MnOs [Pnma, #62] by GGA-PBE -> largest atomic magnetic moment 0.80 μ_B, J$_s$ 0.00 T, magnitude of the spin polarization at the Fermi level 0.0 %, min(E$_{non}$-FM) − E$_{FM}$ -1 meV per magnetic atom